InGaZnO4 (No. 10), indium self-interstitial (In_i), with its cations ordered, in its lowest form at each charge | DD-r2SCAN (remark: not checked against measurements) | P_min (q = +3, EF at VBM), lowest principal value of the elastic dipole tensor Pij (P > 0 for expansion): 15.3 eV | median eigenvalue of Pij for q = +3 and EF = Ev (positive = lattice expansion): 25.8 eV | elastic dipole tensor, max. principal value (q = +3, EF at VBM, > 0 for expansion): 50.7 eV
the gas-phase reaction Ti(tBu)(OMe)3 → TiH(OMe)3 + Me2C=CH2 | PBE0-D3(BJ) (remark: not checked against measurements) | enthalpy of reaction at 298 K: 115.2 kJ mol⁻¹ | entropy of reaction at 298 K and 1 bar: 171 J/(mol K)
β-ZrF4 (100) surface, reaction Zr* + F* + Si(CH3)3(OCH3)(g) → Zr(OCH3)* + SiF(CH3)3(g) at a top Zr atom (originally bonded to 6 F), 1.54 nm² cell | r2SCAN+rVV10 (remark: not checked against measurements) | energy of reaction for ligand uptake: -0.59 eV
solid In(C13H20N2O2)Cl (C13H20N2O2 has SMILES CC([O-])=CC(C)=NCCCN=C(C)C=C(C)[O-]), molecular crystal, space group P-1, 4 formula units per primitive cell | PBE0-D4//rev-vdW-DF2 (remark: the same calculation in rev-vdW-DF2 missed its lab check on differences between like compounds) | ΔE_sub (static, no vibrations): 142.8 kJ mol⁻¹ | enthalpy of sublimation at 298 K, estimated as the static sublimation energy minus 2RT: 137.8 kJ mol⁻¹ | dispersion component (D4) of the static energy of sublimation: 130.6 kJ mol⁻¹